DFT results

Within MVS, the (110) surface of MgAu2Sn in Fm-3m (7.1 Å film) (remark: doubtful) is found to have a vacuum work function of 4.46 eV.

The (001) surface of Bi3Te2Se2 in C2/m (14.8 Å film) was studied in r²SCAN, where its vacuum work function equals 4.03 eV.